Calculated properties

tantalum oxide (Ta$_{21}$O$_{25}$) (space group Cmmm, no. 65)
functional: r²SCAN
mean surface energy of the equilibrium shape: 0.69 J/m²
share of the equilibrium shape on its main form of face: 72 %
flatness of the equilibrium shape: 4.84
elongation of the equilibrium shape: 1.01
sphericity of the equilibrium shape: 0.62
formation energy of a 5 nm particle: -2.169 eV per atom

potassium tungsten oxide (KWO$_{3}$) (space group Pm$\bar{3}$m, no. 221)
functional: r²SCAN
mean surface energy of the equilibrium shape: 1.19 J/m²
flatness of the equilibrium shape: 1
elongation of the equilibrium shape: 1
sphericity of the equilibrium shape: 0.96
formation energy of a 5 nm particle: -2.220 eV per atom

Sc$_{3}$AsTe (space group Pnma, no. 62)
functional: r²SCAN
mean surface energy of the equilibrium shape: 0.99 J/m²
share of the equilibrium shape on its main form of face: 28 %
flatness of the equilibrium shape: 1.15
elongation of the equilibrium shape: 1.05
sphericity of the equilibrium shape: 0.94
formation energy of a 5 nm particle: -1.047 eV per atom

lithium copper antimonide (LiCu$_{4}$Sb) (space group F$\bar{4}$3m, no. 216), face: (1 0 0)
functional: r²SCAN
mean surface energy of the equilibrium shape: 1.18 J/m²
flatness of the equilibrium shape: 1
elongation of the equilibrium shape: 1
sphericity of the equilibrium shape: 0.98
formation energy of a 5 nm particle: 0.011 eV per atom
share of the equilibrium shape on {100}: 23 %

Th$_{9}$O$_{10}$Te$_{8}$ (space group I4/mmm, no. 139)
functional: r2SCAN+rVV10
mean surface energy of the equilibrium shape: 0.54 J/m²
share of the equilibrium shape on its main form of face: 69 %
flatness of the equilibrium shape: 4.3
elongation of the equilibrium shape: 1
sphericity of the equilibrium shape: 0.65
formation energy of a 5 nm particle: -2.943 eV per atom

KMn$_{2}$Fe$_{8}$GaAs$_{4}$ (space group P4/m, no. 83)
functional: r²SCAN
mean surface energy of the equilibrium shape: 1.07 J/m²
share of the equilibrium shape on its main form of face: 52 %
flatness of the equilibrium shape: 1
elongation of the equilibrium shape: 1.33
sphericity of the equilibrium shape: 0.91
formation energy of a 5 nm particle: -0.031 eV per atom

hafnium niobium antimonide (Hf$_{3}$Nb$_{2}$Sb$_{3}$) (space group P4/nmm, no. 129)
functional: r²SCAN
mean surface energy of the equilibrium shape: 0.88 J/m²
share of the equilibrium shape on its main form of face: 51 %
flatness of the equilibrium shape: 2.33
elongation of the equilibrium shape: 1
sphericity of the equilibrium shape: 0.79
formation energy of a 5 nm particle: -0.305 eV per atom

uranium rhenium boride (UReB$_{4}$) (space group P$\bar{6}$, no. 174)
functional: r²SCAN
mean surface energy of the equilibrium shape: 2.27 J/m²
flatness of the equilibrium shape: 1
elongation of the equilibrium shape: 1.02
sphericity of the equilibrium shape: 0.95
formation energy of a 5 nm particle: -0.250 eV per atom

zirconium disulfide (ZrS$_{2}$) (space group C2/m, no. 12)
functional: r2SCAN+rVV10
remark: with most of the surface rearranged
mean surface energy of the equilibrium shape: 0.37 J/m²
share of the equilibrium shape on its main form of face: 63 %
flatness of the equilibrium shape: 3.15
elongation of the equilibrium shape: 1.12
sphericity of the equilibrium shape: 0.69
formation energy of a 5 nm particle: -1.669 eV per atom

SrNdON (space group P4/nmm), face: (0 0 1)
functional: r²SCAN
mean surface energy of the equilibrium shape: 0.70 J/m²
share of the equilibrium shape on its main form of face: 67 %
flatness of the equilibrium shape: 1
elongation of the equilibrium shape: 1.01
sphericity of the equilibrium shape: 0.81
formation energy of a 5 nm particle: -2.099 eV per atom

Ba3SiO5 (space group I4/mcm)
functional: r²SCAN
mean surface energy of the equilibrium shape: 0.78 J/m²
share of the equilibrium shape on its main form of face: 58 %
flatness of the equilibrium shape: 1
elongation of the equilibrium shape: 1.04
sphericity of the equilibrium shape: 0.92
formation energy of a 5 nm particle: -3.050 eV per atom

scandium sulfide (Sc$_{6}$S$_{7}$) (space group P$\bar{3}$, no. 147)
functional: r2SCAN+rVV10
mean surface energy of the equilibrium shape: 0.63 J/m²
share of the equilibrium shape on its main form of face: 50 %
flatness of the equilibrium shape: 2.16
elongation of the equilibrium shape: 1
sphericity of the equilibrium shape: 0.78
formation energy of a 5 nm particle: -2.040 eV per atom

Au₂Ir₄Sc₅Na (space group P4/mmm, tetragonal)
functional: r²SCAN
mean surface energy of the equilibrium shape: 1.09 J/m²
share of the equilibrium shape on its main form of face: 52 %
flatness of the equilibrium shape: 2.37
elongation of the equilibrium shape: 1
sphericity of the equilibrium shape: 0.80
formation energy of a 5 nm particle: -0.771 eV per atom

Co6Ni5Te2 (space group P4mm)
functional: r²SCAN
mean surface energy of the equilibrium shape: 0.44 J/m²
share of the equilibrium shape on its main form of face: 82 %
flatness of the equilibrium shape: 8.21
elongation of the equilibrium shape: 1

niobium palladium sulfide (Nb$_{2}$PdS$_{6}$) (space group C2/m, no. 12)
functional: r2SCAN+rVV10
mean surface energy of the equilibrium shape: 0.39 J/m²
share of the equilibrium shape on its main form of face: 59 %
flatness of the equilibrium shape: 2.64
elongation of the equilibrium shape: 1.95
formation energy of a 5 nm particle: -0.883 eV per atom

Ca$_{2}$Th$_{2}$AsSe$_{3}$ (space group I4/mmm, no. 139), face: (0 0 1)
functional: r2SCAN+rVV10
mean surface energy of the equilibrium shape: 0.82 J/m²
flatness of the equilibrium shape: 1.06
elongation of the equilibrium shape: 1
formation energy of a 5 nm particle: -1.716 eV per atom
share of the equilibrium shape on {001}: 35 %

TlSr$_{2}$MnMoReO$_{12}$ (space group C2/c, no. 15)
functional: r²SCAN
mean surface energy of the equilibrium shape: 0.22 J/m²
share of the equilibrium shape on its main form of face: 63 %
flatness of the equilibrium shape: 3.42
elongation of the equilibrium shape: 1.19
formation energy of a 5 nm particle: -2.138 eV per atom

AlZr$_{3}$Ge$_{2}$Se$_{3}$ (space group Pmmn, no. 59)
functional: r²SCAN
mean surface energy of the equilibrium shape: 0.64 J/m²
share of the equilibrium shape on its main form of face: 64 %
flatness of the equilibrium shape: 3.79
elongation of the equilibrium shape: 1.01
sphericity of the equilibrium shape: 0.69
formation energy of a 5 nm particle: -1.020 eV per atom

sodium manganese iridium arsenide (NaMn$_{7}$Ir$_{6}$As) (space group P4/nmm, no. 129)
functional: r²SCAN
mean surface energy of the equilibrium shape: 0.60 J/m²
share of the equilibrium shape on its main form of face: 82 %
flatness of the equilibrium shape: 8.01
elongation of the equilibrium shape: 1
sphericity of the equilibrium shape: 0.49

lanthanum actinium oxide (LaAcO$_{2}$) (space group R$\bar{3}$m, no. 166)
functional: r²SCAN
mean surface energy of the equilibrium shape: 0.81 J/m²
share of the equilibrium shape on its main form of face: 31 %
flatness of the equilibrium shape: 1.06
elongation of the equilibrium shape: 1
sphericity of the equilibrium shape: 0.95
formation energy of a 5 nm particle: -2.800 eV per atom

Ca$_{2}$Pt(OH)$_{2}$S$_{2}$ (space group C2/m, no. 12)
functional: r²SCAN
mean surface energy of the equilibrium shape: 0.45 J/m²
share of the equilibrium shape on its main form of face: 40 %
flatness of the equilibrium shape: 1.34
elongation of the equilibrium shape: 1.8
sphericity of the equilibrium shape: 0.82
formation energy of a 5 nm particle: -1.657 eV per atom

Hf$_{8}$InSi$_{8}$Sb$_{4}$Te$_{4}$ (space group Cmmm, no. 65)
functional: r2SCAN+rVV10
mean surface energy of the equilibrium shape: 0.57 J/m²
share of the equilibrium shape on its main form of face: 70 %
flatness of the equilibrium shape: 5.03
elongation of the equilibrium shape: 1.02
sphericity of the equilibrium shape: 0.62
formation energy of a 5 nm particle: -0.493 eV per atom

La4Y8Ni8Cu4Si20SeS3 (space group Fmm2)
functional: r²SCAN
mean surface energy of the equilibrium shape: 0.61 J/m²
share of the equilibrium shape on its main form of face: 68 %
flatness of the equilibrium shape: 4.14
elongation of the equilibrium shape: 1.04
sphericity of the equilibrium shape: 0.66
formation energy of a 5 nm particle: -0.868 eV per atom

KSr$_{2}$Si$_{3}$ON$_{5}$ (space group P2$_{1}$/c, no. 14)
functional: r²SCAN
mean surface energy of the equilibrium shape: 0.49 J/m²
share of the equilibrium shape on its main form of face: 77 %
flatness of the equilibrium shape: 6.51
elongation of the equilibrium shape: 1.07
sphericity of the equilibrium shape: 0.54
formation energy of a 5 nm particle: -1.391 eV per atom